First-principles data

- Fe3TeO8 (space group #3): hybrid DFT (HSE06) theoretical least direct gap 1.24 eV, theoretical band gap with spin-orbit coupling 1.17 eV
- Mg4Pd7Pt (space group #2): DFT (r2SCAN) mean Bader charge (Mg) 1.59 e, mean Bader charge (Pd) -0.77 e, mean Bader charge (Pt) -0.99 e
- Nb2WTe4Se2 (space group #160): r2SCAN+rVV10 states at the Fermi level 0.30 per eV per atom
- NbVMn (space group #74): DFT (r2SCAN) states at the Fermi level 0.60 per eV per atom